DFT results

With SG4, we obtain for AsIn$_{5}$P$_{2}$Sb$_{2}$(100) surface [Imm2, no. 44] (8.7 Å film) (remark: doubtful: it includes the strain energy of another functional's geometry) an E$_{surf}$ of 0.47 J/m². With HISS, we obtain for Br$_{6}$Cs$_{2}$MnSr(10$\bar{1}$0) surface [P$\bar{3}$m1, no. 164] (13.3 Å film) (remark: doubtful: it includes the strain energy of another functional's geometry) an E$_{surf}$ of 0.06 J/m². With r²SCAN, we obtain for CuPtSc(110) surface [I4mm, no. 107] (9.5 Å film) an E$_{surf}$ of 1.25 J/m². With MACE-MPA-0 (machine-learned potential), we obtain for AgBa$_{2}$Si(11$\bar{2}$0) surface [R3m, no. 160] (4.6 Å film) an E$_{surf}$ of 0.49 J/m². With PET-OMat-S (machine-learned potential), we obtain for the (010) surface of PtAu5 [Cmmm] (6.0 Å film) an E$_{surf}$ of 0.94 J/m². Calculations on the (110) surface of Ti4Ru5Sn [P4/mmm] (8.7 Å film) with HISS (remark: doubtful: it includes the strain energy of another functional's geometry) yield an E$_{surf}$ of 2.76 J/m². Calculations on scheelite-type lithium scandium tetrafluoride(001) surface (5.0 Å film) with PBEsol yield an E$_{surf}$ of 0.36 J/m². Calculations on the (100) surface of Pd7AlGe2 [I4/mmm] (6.0 Å film) with PBEsol yield an E$_{surf}$ of 1.53 J/m². Calculations on HfIn$_{3}$Pd$_{4}$(100) surface [I4/mmm, no. 139] (4.6 Å film) with r²SCAN yield an E$_{surf}$ of 1.07 J/m². Calculations on AsCu$_{2}$NiS$_{4}$(100) surface [I$\bar{4}$2m, no. 121] (5.2 Å film) with PBEsol yield an E$_{surf}$ of 0.58 J/m². Calculations on BiFS(11$\bar{2}$0) surface [P6$_{3}$mc, no. 186] (8.1 Å film) with r²SCAN yield an E$_{surf}$ of 0.42 J/m². With mBEEF, we obtain for Bi$_{2}$Rh(001) surface [P2$_{1}$/c, no. 14] (6.2 Å film) (remark: doubtful: it includes the strain energy of another functional's geometry) an E$_{surf}$ of 0.34 J/m². With PBEsol, we obtain for Co$_{2}$Ni$_{3}$(001) surface [I4/mmm, no. 139] (17.5 Å film) an E$_{surf}$ of 2.62 J/m². With TM, we obtain for B$_{4}$TaW$_{2}$(100) surface [Immm, no. 71] (7.7 Å film) (remark: doubtful: it includes the strain energy of another functional's geometry) an E$_{surf}$ of 3.65 J/m². Calculations on lead(IV) sulfide(110) surface [Pa$\bar{3}$, no. 205] (9.7 Å film) with mBEEF (remark: doubtful: it includes the strain energy of another functional's geometry) yield an E$_{surf}$ of 0.25 J/m². With BEEF-vdW, we obtain for CSb$_{2}$Ti$_{6}$(101) surface [Fm$\bar{3}$m, no. 225] (4.8 Å film) (remark: doubtful: it includes the strain energy of another functional's geometry) an E$_{surf}$ of 1.44 J/m². With HSE12s, we obtain for BaFS(100) surface [C2/m, no. 12] (5.9 Å film) (remark: doubtful: it includes the strain energy of another functional's geometry) an E$_{surf}$ of 0.60 J/m². With MACE-MPA-0 (machine-learned potential), we obtain for the (100) surface of NbVN2 [Imm2] (7.1 Å film) an E$_{surf}$ of 1.86 J/m². With PBEsol, we obtain for NbRu$_{3}$TaTi(110) surface [P4mm, no. 99] (6.5 Å film) an E$_{surf}$ of 2.63 J/m². With r²SCAN, we obtain for CaGe$_{2}$In$_{2}$(11$\bar{2}$0) surface [P$\bar{3}$m1, no. 164] (6.6 Å film) an E$_{surf}$ of 0.75 J/m². With HSE06, we obtain for the (010) surface of Sc4N2Se3 [C2/m] (3.7 Å film) an E$_{surf}$ of 0.72 J/m². Calculations on the (11-20) surface of FeCo3Ni2 [P3m1] (3.7 Å film) with HSE06 (remark: doubtful: it includes the strain energy of another functional's geometry) yield an E$_{surf}$ of 1.81 J/m². With LAK, we obtain for the (100) surface of PbSn4SeTe4 [I4/mmm] (8.8 Å film) (remark: doubtful: it includes the strain energy of another functional's geometry) an E$_{surf}$ of 0.09 J/m². With PBEsol, we obtain for Ge$_{2}$LaNi(001) surface [Cmcm, no. 63] (6.3 Å film) an E$_{surf}$ of 1.31 J/m². Calculations on AgCa$_{2}$Y(110) surface [P4mm, no. 99] (5.2 Å film) with HSE06 (remark: doubtful: it includes the strain energy of another functional's geometry) yield an E$_{surf}$ of 0.60 J/m². With optB88-vdW, we obtain for orthorhombic sodium tetrafluoroborate(100) surface (10.2 Å film) (remark: doubtful: the cell isn't fully relaxed) an E$_{surf}$ of 0.25 J/m². Calculations on CrW(001) surface [Imma, no. 74] (12.8 Å film) with PBEsol yield an E$_{surf}$ of 3.40 J/m². With PBEsol, we obtain for PdV(100) surface [P4/nmm, no. 129] (13.8 Å film) an E$_{surf}$ of 2.36 J/m². Calculations on Ca$_{5}$In$_{4}$Zn(110) surface [P4/mmm, no. 123] (10.7 Å film) with r2SCAN+SOC (remark: doubtful: it includes the strain energy of another functional's geometry) yield an E$_{surf}$ of 0.69 J/m². Calculations on HfPd$_{3}$(0001) surface [R$\bar{3}$m, no. 166] (11.5 Å film) with r2SCAN+D3(BJ) yield an E$_{surf}$ of 2.13 J/m². With LDA, we obtain for CZr$_{3}$(11$\bar{2}$0) surface [R$\bar{3}$m, no. 166] (6.5 Å film) (remark: doubtful: it includes the strain energy of another functional's geometry) an E$_{surf}$ of 2.23 J/m². Calculations on C$_{2}$CrMo$_{3}$N$_{2}$(11$\bar{2}$0) surface [P3m1, no. 156] (4.2 Å film) with HSE06 (remark: doubtful: it includes the strain energy of another functional's geometry) yield an E$_{surf}$ of 3.15 J/m².